Computed values

formula, symmetry, case, theory, remark, result
Fe4TlSb12 skutterudite, -, "double counting: fixed, kelvin: 600", PBEsol+DMFT at 600 K with a fixed double counting, -, "spectral weight on magnetic ions normalised to the total at the poorer edge of the DMFT energy gap, assigned 0 if there is no gap or a broad band sets it 0.00 %"
BaIn2ZrSe6, "P-1, no. 2", -, DFT (r2SCAN), -, E_f -1.32 eV atom⁻¹
Ti5Si2O, "P21/m, no. 11", -, DFT (r2SCAN), the magnetic order is undecided, maximum local moment m_max 0.27 μ_B; magnetic polarization J 0.00 T; abs(P(EF)) 0.00 %; magnetic energy difference ΔE = E_other − EFM (lowest-energy other order) -4 meV per magnetic atom
Ga3VO7, "C2, no. 5", -, DFT (r2SCAN), -, theoretical electronic band gap 3.22 eV
SbAs, "C2/m, no. 12", start: HSE06, G0W0@HSE06 with spin-orbit coupling, -, "classification margin from one-shot GW 0.34 eV; E_inv (G0W0, negative for inverted bands) -0.34 eV; lasting inversion energy from one-shot GW -0.34 eV"
La12Ni6Au, "Im-3, no. 204", -, DFT (r2SCAN), -, mass density 7.15 g/cm³; decomposition energy ΔEd (compound minus competing phases) 4 meV per atom; crystal binding energy relative to isolated atoms 4.42 eV atom⁻¹; DOS at the Fermi level 0.82 per eV per atom
Bi2Nb4O13, "C2, no. 5", -, r2SCAN+rVV10, -, mass density 6.36 g/cm³; crystal binding energy relative to isolated atoms 6.18 eV atom⁻¹
Ca2Tc3O8, "C2/m, no. 12", -, hybrid DFT (HSE06), -, E_f -2.12 eV atom⁻¹